{"formula": "an SnS-type monolayer of SnSe", "case": "at +2% biaxial strain, uniform polarization reversal at fixed lattice", "xc": "r2SCAN+rVV10", "remark": "not checked against measurements", "barrier to polarisation reversal [meV per 4-atom cell]": 95.97}